Computed values

Q: What does EAM (force field) give for AlAgTi [P6₃/mmc, No. 194]?
A: The bulk modulus B0 is 97 GPa.

Q: What does GGA-PBEsol give for Ni₂Co₃ [P4/mmm, No. 123]?
A: The bulk modulus B0 is 240 GPa.